DFT results

r2SCAN predicts that NaLi2PdF8 in P2/m, #10 has an average QTAIM charge of Na of 0.91 e, an average QTAIM charge of Li of 0.92 e, an average QTAIM charge of Pd of 1.92 e and an average QTAIM charge of F of -0.59 e.